Calculated properties

| Compound | Symmetry | System | Theory | Remark | Result | measured |
|---|---|---|---|---|---|---|
| CN$_{5}$Ti$_{6}$ | #12 | +1.5% (001) biaxial strain | GGA-PBEsol | - | near-Fermi-level density of states (DOS, window half-width ≈ 0.4 eV) 0.396 states/eV per atom | - |
| AsIn$_{4}$P$_{2}$Sb | #160 | +1.6% (0001) biaxial strain | PBE+D3 | - | mean atomic volume 29.9 Å³ per atom | - |
| NbO$_{5}$Ta | #6 | - | GGA-PBE | - | length of lattice vector a 3.867 Å; b lattice parameter 3.881 Å; c-axis length 6.840 Å; ρ 5.952 g/cm³; mean nearest-neighbour distance 1.934 Å; conventional unit cell angle β 105.9 degrees | - |
| Pb2AsTaO6 | Fm-3m | on the lattice of Pb2ScTaO6 | GGA-PBE | - | electron effective mass 0.30 m_0 | - |
| BiCl$_{4}$Cu | #12 | - | B3PW91 | - | computed E$_{g}$ 1.92 eV | - |
| CInMn$_{3}$ | #221 | spin polarisation off | GGA-PBE | - | near-Fermi-level density of states (DOS, window half-width ≈ 0.4 eV) 1.623 states/eV per atom | - |
| Pd$_{2}$Si | #225 | - | GGA-PBE | - | bulk elastic modulus 159 GPa | - |
| cubic perovskite O$_{3}$SrZr | - | - | PET-OMAD-S (machine-learned potential) | - | G$_{VRH}$ 89.02 GPa; isotropic Young's modulus in the Voigt–Reuss–Hill (VRH) scheme 224.6 GPa; C11 327.9 GPa; C12 71.78 GPa; C44 69.54 GPa; Poisson's ratio from the Hill-averaged bulk and shear moduli 0.262 | O3SrZr (Pnma): Poisson's ratio 0.25; O3SrZr (perovskite, Pnma): Young's modulus 170 GPa |
| C$_{4}$Pb$_{5}$Si$_{3}$ | #6 | - | GGA-PBE | - | avg. 1NN shell distance (Pb site) 2.498 Å | - |
| purple plague (Al$_{2}$Au) | #225 | - | GGA-PBEsol | - | near-Fermi-level density of states (DOS, window half-width ≈ 0.2 eV) 0.301 states/eV per atom; mean Fermi velocity ⟨v$_{F}$⟩ 11.01 10⁵ m/s; polarization-averaged intraband plasma energy 7.603 eV; direction-averaged ρλ 10.20 10⁻¹⁶ Ω m² | - |
| double perovskite Ba$_{2}$NbO$_{6}$Sc | - | - | PET-OMat-S (machine-learned potential) | without LO-TO splitting | top zone-centre optical mode 759 cm-1 | - |
| Al$_{2}$GaIn$_{2}$Sb$_{5}$ | #8 | -3% (001) biaxial strain | vdW-DF2 | - | mean atomic volume 34.6 Å³ per atom | - |
| Hf6Zr3Mo4Ni | P63/mmc | - | GGA-PBE | - | largest local magnetic moment (spin contribution) 0.000 μB | - |
| Sb$_{2}$Se$_{3}$ | - | 2D form | GGA-PBE | - | ionization potential (IP) 5.48 eV | - |
| LaO$_{3}$Y | #156 | +3% (10$\bar{1}$0) biaxial strain | MACE-MPA-0+D3(BJ) (machine-learned potential) | - | strain energy 5.841 meV/atom; avg. in-plane stress (+ = tension) 2.352 GPa | - |
| AsIn$_{3}$P$_{2}$ | #156 | +2% (0001) biaxial strain | LDA | - | strain energy 8.245 meV/atom; avg. in-plane stress (+ = tension) 2.665 GPa | - |